First-principles data

NiP₃Si₂ (Cc) / DFT-r2SCAN / net spin moment: 0.0 μB per atom
LaHTe (P4/nmm) / r2SCAN+rVV10 / net spin moment: 0.0 μB per atom
H₂O₂Pb (C2/c) / r2SCAN+rVV10 / net spin moment: 0.0 μB per atom
NiAs-type CuSn / DFT-r2SCAN / net spin moment: 0.0 μB per atom
Cl₆IP (P4̄2₁m) / r2SCAN+D4 / net spin moment: 0.0 μB per atom
Cs₃HTe (Pm3̄m) / DFT-r2SCAN / net spin moment: 0.0 μB per atom
GaHg₃ (Pm3̄m) / DFT-r2SCAN / net spin moment: 0.0 μB per atom
Mn2FeMoO6 (P1) / r2SCAN+U / net spin moment: 0.0 μB per atom
CaCoGe₂ (Cmcm) / DFT-PBEsol / net spin moment: 0.0 μB per atom
Ba₂O₆PbTl (R3̄) / DFT-PBEsol / net spin moment: 0.0 μB per atom
CCl₂La₂ (R3̄m) / r2SCAN+D4 / net spin moment: 0.0 μB per atom
Ge₂O₄Sr₃Te₃ (R3m) / r2SCAN+rVV10 / net spin moment: 0.0 μB per atom
AgLuSe₂ (I4₁md) / r2SCAN+rVV10 / net spin moment: 0.0 μB per atom
SnS (F-43m) / r2SCAN+rVV10 / net spin moment: 0.0 μB per atom
hexagonal Laves phase Ru₂Sc / r2SCAN+rVV10 / net spin moment: 0.0 μB per atom
In₂LiO₆Sb (Pmn2₁) / r2SCAN+rVV10 / net spin moment: 0.0 μB per atom
Cu2Ga2Te3S (C2) / r2SCAN+rVV10 / net spin moment: 0.0 μB per atom
AuScSi (P6̄m2) / r2SCAN+rVV10 / net spin moment: 0.0 μB per atom
Au₂BaH₄ (P3̄m1) / DFT-r2SCAN / net spin moment: 0.0 μB per atom
B₄Th (P4/mbm) / DFT-r2SCAN / net spin moment: 0.0 μB per atom
BaO₂Zn (P3₁21) / DFT-r2SCAN / net spin moment: 0.0 μB per atom
antifluorite Na₂O / rev-vdW-DF2 / net spin moment: 0.0 μB per atom
PtTe (R3̄m) / rev-vdW-DF2 / net spin moment: 0.0 μB per atom
CaCd₂Na (Fm3̄m) / DFT-PBE / net spin moment: 0.0 μB per atom
Ba₂BeF₆ (Fm3̄m) / DFT-HSE06 / net spin moment: 0.0 μB per atom
HgO₄₈Re₁₂Sr₆ (P3̄) / DFT-r2SCAN / net spin moment: 0.0 μB per atom
Rh₅Tc (P4/mmm) / DFT-r2SCAN / net spin moment: 0.0 μB per atom
Ge3Se2Br2 (P21) / DFT-r2SCAN / net spin moment: 0.0 μB per atom
Hg₂LuNaO₄ (P2/c) / DFT-r2SCAN / net spin moment: 0.0 μB per atom
Cu₄Lu₅Y (P4mm) / DFT-r2SCAN (remark: the magnetic order is undecided) / net spin moment: 0.0 μB per atom
AsF₃₃Rb₁₂Zr₆ (P1) / DFT-r2SCAN / net spin moment: 0.0 μB per atom
NbSbSn (Fmmm) / r2SCAN+rVV10 / net spin moment: 0.0 μB per atom